| formula | symmetry | case | functional | remark | result |
|---|---|---|---|---|---|
| ordered AlSb₀.₇₅As₀.₂₅ | P4̄3m | - | r²SCAN | - | hole effective mass mh* harmonically averaged over directions 0.208 m_e |
| LaBiFe₂O₆ | R3 | -4.5% biaxial strain in the (11-20) plane | PBE | doubtful | hole effective mass mh* harmonically averaged over directions 1.629 m_e |
| orthorhombic tridymite (silicon(IV) oxide) | C222₁ | +1% uniaxial strain along [010] | PBE+D3 | doubtful | hole effective mass mh* harmonically averaged over directions 2.668 m_e |
| InAl₂N₃ | Cmc2₁ | -2% biaxial strain in the (001) plane | PBE | - | hole effective mass mh* harmonically averaged over directions 0.684 m_e; E_strain 11.93 meV atom⁻¹; mean biaxial stress (tension positive) -7.967 GPa |
| RbAgO | P4/nmm | - | PBEsol | doubtful | hole effective mass mh* harmonically averaged over directions 2.779 m_e |
| KHClF | Ima2 | - | PBEsol | doubtful | hole effective mass mh* harmonically averaged over directions 2.249 m_e |
| Cd₆S₃Se₂Te | Cm | +0.5% uniaxial strain along [100] | LDA | doubtful: the gap is so narrow that the bands may be inverted | hole effective mass mh* harmonically averaged over directions 0.145 m_e |
| SnCSi₂O₈ | P3 | on the lattice of GeCSi2O8 | PBE | - | hole effective mass mh* harmonically averaged over directions 2.256 m_e |
| spinel CdIn2O4 | Fd-3m | - | PBE | doubtful | hole effective mass mh* harmonically averaged over directions 1.768 m_e |
| ordered ScIn₀.₅Ga₀.₅O₃ | R3 | +3% uniaxial strain along [1-100] | PBEsol | doubtful | hole effective mass mh* harmonically averaged over directions 1.890 m_e |
| indium monoiodide (InI) | Cmcm | -1.6% uniaxial strain along [010] | rev-vdW-DF2 | doubtful | hole effective mass mh* harmonically averaged over directions 0.265 m_e |
| GaAl₂N₂P | P2₁ | on the lattice of GaAl2N2As | WC | doubtful | hole effective mass mh* harmonically averaged over directions 0.439 m_e |
| ordered InSe₀.₂₅S₀.₇₅ | P3̄m1 | +1% biaxial strain in the (0001) plane | PBE+D3(BJ) | - | hole effective mass mh* harmonically averaged over directions 0.182 m_e; E_strain 1.355 meV atom⁻¹; mean biaxial stress (tension positive) 0.817 GPa |
| Mg₄AsCl₅ | P6̄2m | - | PBEsol | doubtful | hole effective mass mh* harmonically averaged over directions 3.485 m_e |
| manganese(II) metasilicate (MnSiO₃) | R3c | at 2.5 GPa | PBEsol | doubtful | hole effective mass mh* harmonically averaged over directions 3.082 m_e |
| ordered InTe₀.₁₂₅Se₀.₁₂₅S₀.₇₅ | Cm | - | PBE | - | hole effective mass mh* harmonically averaged over directions 0.853 m_e |
| bismuth(III) oxyiodide (BiOI) | Pnma | - | r2SCAN+D3(BJ) | - | hole effective mass mh* harmonically averaged over directions 0.793 m_e |
| tetragonal barium dioxide | - | - | WC | - | hole effective mass mh* harmonically averaged over directions 2.992 m_e |
| ordered Hf₀.₅Ti₀.₅O₂ | I4̄m2 | - | PBEsol | - | hole effective mass mh* harmonically averaged over directions 2.463 m_e |
| lanthanum lutetium oxide (LaLuO₃) | P2₁/m | +2% biaxial strain in the (001) plane | PBEsol | - | hole effective mass mh* harmonically averaged over directions 2.352 m_e; E_strain 3.413 meV atom⁻¹; mean biaxial stress (tension positive) 1.944 GPa |
| Sr₂OS | R3̄m | - | r²SCAN | - | hole effective mass mh* harmonically averaged over directions 0.671 m_e |
| Al2GaAs3 | I-4m2 | - | PBEsol+D3 | - | hole effective mass mh* harmonically averaged over directions 0.186 m_e |
| InGa₅N₆ | Cm | on the lattice of InAl5N6 | PBE | - | hole effective mass mh* harmonically averaged over directions 0.489 m_e |
| InAlS3 | R3c | +1% biaxial strain in the (0001) plane | PBEsol | - | hole effective mass mh* harmonically averaged over directions 0.671 m_e |
| Ga₃Sc₂Sb₅ | Imm2 | - | vdW-DF-C09 | - | hole effective mass mh* harmonically averaged over directions 0.927 m_e |
| ordered Cd₀.₈Zn₀.₂Te | Imm2 | -4.5% biaxial strain in the (001) plane, other dimensions held | optB88-vdW | - | hole effective mass mh* harmonically averaged over directions 0.169 m_e |
| SnPb₄STe₄ | R3m | - | LDA | doubtful | hole effective mass mh* harmonically averaged over directions 0.080 m_e |
| Pb2ZnS3 | I4/mmm | - | PBE | - | hole effective mass mh* harmonically averaged over directions 0.493 m_e |
| manganous iodide (MnI₂) | - | two-dimensional crystal, +1% uniaxial strain along a shortest lattice vector | PBE | - | hole effective mass mh* harmonically averaged over directions 0.599 m_e; largest atomic spin magnetic moment 4.208 μB |
| KInClBr | P4mm | - | r²SCAN | - | hole effective mass mh* harmonically averaged over directions 1.143 m_e |
| ordered Ga₀.₇₅Al₀.₂₅P₀.₇₅As₀.₂₅ | Cm | -3% uniaxial strain along [010] | r2SCAN+rVV10 | - | hole effective mass mh* harmonically averaged over directions 0.229 m_e |
| lanthanum zinc titanate (La₂ZnTiO₆) | R3̄ | - | LDA | doubtful | hole effective mass mh* harmonically averaged over directions 0.893 m_e |